First-principles data

KAgMgS₂ (P2/c) by DFT (PBEsol) -> electron effective mass 0.40 mₑ
2H-cuprous aluminate, at 8 gigapascals by DFT (r2SCAN) -> calculated E_g 2.40 eV
In₄GaAs₄Sb (R3m) by optB88-vdW (remark: doubtful: it includes the strain energy of another functional's geometry) -> ΔE_f -0.17 eV/atom
In5N3P2 (R-3m) by DFT (PBEsol) -> density of states N(E) averaged over approximately E_F ± 0.2 eV 0.236 states/eV per atom, modulus of rigidity (Hill average) 50.11 GPa, E_VRH 132.3 GPa, elastic stiffness constant C11 179.0 GPa, elastic stiffness constant C12 106.3 GPa, elastic stiffness constant C13 82.59 GPa
vanadium digermanide (I4/mmm) by PET-OMAD-S (machine-learned potential) -> modulus of rigidity (Hill average) 99.64 GPa, E_VRH 241.3 GPa, elastic stiffness constant C11 213.0 GPa, elastic stiffness constant C12 124.8 GPa, elastic stiffness constant C13 73.13 GPa, elastic stiffness constant C33 284.0 GPa
Ir₄SbAs₃Te₄ (Cm) by hybrid DFT (HSE06) -> mixing enthalpy with respect to Pmn21 IrAsTe and Pmn21 IrSbTe 17.57 meV/atom
MoAu3 (Pmmn) by AM05 -> net spin moment 0.20 μ_B/atom
NiCuGa (Amm2) by DFT (PBEsol) -> density of states N(E) averaged over approximately E_F ± 0.2 eV 0.380 states/eV per atom, modulus of rigidity (Hill average) 57.47 GPa, E_VRH 150.6 GPa, Poisson's ratio ν_H in the Hill approximation 0.310, speed of sound (longitudinal, polycrystalline) 5.212 km s⁻¹, aggregate shear-wave velocity V_S 2.733 km s⁻¹